Formula & Symmetry & System & Functional & Remark & Result \\
\hline
Hf2ZrGeSi2N8 & C2 & +2% uniaxial strain along [010], other dimensions held & vdW-DF-cx & doubtful & orientationally averaged effective hole mass (harmonic average) 1.416 m0 \\
hexagonal Ni$_{2}$In & - & - & r2SCAN & - & E$_{form}$ -0.02 eV per atom \\
PdNi3GeSi3 & Pm & - & BLYP & - & E$_{form}$ -0.24 eV per atom \\
L10 NiPt & - & - & MEAM (force field) & - & mean atomic volume 13.0 Å³/atom \\
S & No. 154 & +3% strain along [1$\bar{1}$00], no Poisson relaxation & PBE+D3(BJ) & - & lowest q = 0 optical phonon frequency ν$_{opt}$ (minus sign if imaginary) 124.9 cm-1 \\
TiRuV4W2O20 & Pm & - & PBE & - & mean atomic volume 15.9 Å³/atom \\
Ga2AlAs2Sb & P3m1 & - & PET-MAD-S 1.6 (machine-learned potential) & - & lowest q = 0 optical phonon frequency ν$_{opt}$ (minus sign if imaginary) 52.29 cm-1 \\
SiGe7 & Pmm2 & +1% biaxial strain in the (100) plane & PBE & - & unit-cell parameter a 4.039 Å; b-axis length 8.202 Å; lattice parameter c 5.763 Å; theoretical density 4.666 g cm⁻³; mean nearest-neighbour (NN) spacing 2.478 Å; minimum distance from Ge to its nearest neighbors 2.456 Å \\